SiO2(101) (α-cristobalite, 4.9 single silanols/nm²), band of the Si-O stretch of OH bonded to Hf and Si (mixed with the torsion of OH bonded to Si; 2 modes per cell) at the reacting site before the step Hf-O-H* + SiH(NMe2)3 → Hf-O-SiH(NMe2)2* + HNMe2 (earlier: HfCl4 binds at O-H and loses Cl as HCl, then H2O replaces the grafted group's Cl with OH, releasing HCl (three times)), 1.6 nm² cell; r2SCAN+rVV10; average length of the bonds undergoing the stretching vibration 1.668 Å; longitudinal Cartesian force constant between the bonded atoms 19.9 eV/Å²; relative contribution of the named vibration to the band 47 %
post-reaction complex of the ligand exchange Ta(CH3)Cl4 + Al(CH3)3 → Ta(CH3)2Cl3 + Al(CH3)2Cl in the gas phase, singlet; PW6B95-D3(BJ)//ωB97X-D3(BJ) (remark: not checked against measurements); ΔH(298 K) relative to separated reactants -94.2 kJ mol⁻¹
bilayer of H-WSeTe (Te-W-Se from the bottom) on H-WSeTe (Se-W-Te from the bottom) in AbA BaB stacking, sites lettered from the bottom, anions in capitals; DFT-LDA (remark: not checked against measurements); interlayer spacing d (between the facing atomic planes) 3.337 Å; wavenumber of the rigid-layer shear mode 20.1 1/cm; LB mode frequency (rigid-layer approximation) 26.0 1/cm
HZO (Pc), magnesium dopant on a hafnium site neighboring a fluorine dopant on an oxygen site (Mg(Hf)–F(O)), polar orthorhombic phase, Hf and Zr in alternate (001) planes, charge 0, spin 1/2, on the O site with 1 Hf and 2 Zr at a mean 2.11 Å, about C1 symmetry, nucleus: F with 2 Zr at 2.11 to 2.25 Å and 1 Mg at 2.28 Å, part of the defect, 3.03 Å from the atom with the most spin; PBEsol on HSE06 geometries (remark: this charge is never the stable one); local spin population from Voronoi analysis 0.001 electrons
tantalum aluminum carbide Ta2AlC (P63/mmc), vacancy-mediated migration of magnesium, on Al's site, paired with a vacancy of Al; RPBE on r2SCAN geometries (remark: the same calculation in r2SCAN missed its lab check; diffusion in real samples may be far faster); activation energy of diffusion with equilibrium vacancies, referenced to bulk Al 3.56 eV
one adsorbed W atom on the bare (110) surface of NiAl; r2SCAN+rVV10; shortest adatom–Ni bond length at the saddle point of the hop with the lowest activation energy 2.20 Å; adatom height at the transition state of the easiest hop, relative to the clean surface's outermost atom 1.65 Å; Bader charge at the transition state of the lowest-barrier hop -0.71 e; adatom local spin magnetic moment, magnitude, by Hirshfeld analysis at the saddle of the minimum-barrier hop 1.48 μ_B
rutile cell of 16 TiO2 formula units with substitution of 1 Zn for Ti and 2 F for O, lowest arrangement found, stress-free, space group Cm, the ideal rutile cell's axes a ≤ b, single domain at 0 K and fixed strain; DFT (PBEsol) (remark: the same calculation in r2SCAN+rVV10 missed its lab check; functionals disagree on whether it's polar; the cell is polar, so this may be a frozen ferroelectric's response; undoped rutile TiO2 comes out much too soft); smallest eigenvalue of the static dielectric tensor 270; intermediate principal component of the diagonalized static dielectric tensor 282; largest principal static dielectric constant 491
CH2CH2I adsorbed on Ir(111) precovered with 2.5 Me-amd per nm², 1.61 nm² cell, Me-amd: N,N'-dimethylacetamidinate; optB88-vdW//rev-vdW-DF2 (remark: the same calculation in rev-vdW-DF2 missed its lab check on clean surfaces; the clean surface's cell may differ in width); ΔE_ads relative to the clean surface (positive = weaker adsorption) 0.26 eV
β-silicon nitride (P63/m), titanium dopant on a silicon site neighboring antisite silicon on the nitrogen sublattice (Ti(Si)–Si(N)), in its lowest form at each charge; HSE06 hybrid DFT (remark: the spin is unsure; the supercell may bias an open shell's anisotropy; not checked against measurements); strain derivative of the defect formation energy, dE_f/dε, for biaxial tension in the (001) plane, q = +2, EF at the VBM -167 meV/%; dE_f/dε for uniaxial stress ∥ [100] (ε > 0 in tension, q = +2, EF = E_VBM, min. over orientations) -110 meV/%; formation energy change per unit tensile strain under [100] uniaxial stress, highest value over orientations, q = +2, EF at the valence band maximum 66 meV/%
Mo(110), with half a layer of O in threefold hollows (2×1), then modified (added Cl: 3.6 per nm²), recoil ejection of Cl from the surface, kick along the outward normal to the Cl atom, which has 3 Cl-Mo bonds to the surface and is outermost, 1.12 nm² cell at 0 K, one trajectory after a recoil of 4.289 eV; r2SCAN molecular dynamics; increase in potential energy at t = 10.69 fs 0.67 eV; increase in potential energy at t = 23.83 fs 1.76 eV; increase in potential energy at t = 40.06 fs 2.66 eV; increase in potential energy at t = 58.06 fs 3.20 eV; increase in potential energy at t = 82.06 fs 3.47 eV
Ge on Hf's site near the interface of monoclinic HfO2(001) on amorphous SiO2, 0.5 Å into the monoclinic HfO2 from interface 2, at a site bonded to 7 O; TASK (remark: one site in one model; the same calculation in HSE06 missed its lab check); U_eff (q = -1) -0.75 eV
wurtzite GaN (P63mc), Fe on Ga's site next to interstitial Be, charge 0, Cs symmetry, local vibrational mode: the 2nd highest of 4 found about its light atoms; r2SCAN meta-GGA (remark: may lie within the host's longitudinal optical band); fraction of the mode's kinetic energy localized on the defect's Be atom 0.43; fractional contribution to the kinetic energy of the mode from one nitrogen atom located 1.62 Å from the defect beryllium 0.20; fractional contribution to the kinetic energy of the mode from one nitrogen atom located 1.60 Å from the defect beryllium 0.14; vibration angle of the defect's Be atom with respect to the c-axis 61 °
amorphous In-Zn-O with In:Zn = 1:2, O atom (neighbours Zn at 1.99 Å (which has 4 O), Zn at 2.01 Å (4 O), Zn at 2.05 Å (4 O), In at 2.17 Å (5 O); 2.59 Å from the defect) at an O vacancy (charge +2; the missing O was bonded to 1 In and 3 Zn; nearest metals Zn at 1.9 Å, Zn at 2.3 Å, In at 2.3 Å, Zn at 2.6 Å and Zn at 2.9 Å); LAK ΔSCF on r2SCAN geometries (remark: not checked against measurements; a learned potential made the glass; without the cell's charged background, about 0.2 eV higher per unit of positive charge); O 1s BE shift vs. mean O BE of the defect-free film 0.62 eV
CHCHCH adsorbed on Al/Cu-terminated θ-CuAl2(101); rev-vdW-DF2 (remark: the surface itself rearranges); net charge of the adsorbed species by Bader analysis -1.93 e; adsorption-induced work function change at a coverage of one adsorbate per 1.41 nm² -0.20 eV; highest-frequency harmonic mode of the adsorbate 2991 1/cm
silicon-I, substitutional selenium impurity neighboring a substitutional platinum impurity (Se(Si)–Pt(Si)), net spin 1 μB at charge +1 and 2 μB at charge 0; r2SCAN meta-GGA (remark: the spin is unsure; such barriers missed their lab check, and real ones can be far lower); nonradiative electron capture barrier in the Marcus approximation, charge state +1 before capture 0.09 eV; hole capture barrier from Marcus theory (initial charge state 0) 0.45 eV
elementary step Hf(NH3)Br2* → HfBr2* + NH3* on HfN(100) with mixed Hf/N termination; harmonic transition-state theory on r2SCAN+rVV10//rev-vdW-DF2 (remark: the same calculation in rev-vdW-DF2 missed its lab check on barriers); log10 of the forward rate coefficient in s⁻¹ at 200 °C 4.3; log10 of the forward rate coefficient in s⁻¹ at 300 °C 5.8; log10 of the forward rate coefficient in s⁻¹ at 400 °C 6.9; lg(k_rev/s⁻¹) at 300 °C, site-normalised, unit coverages 5.3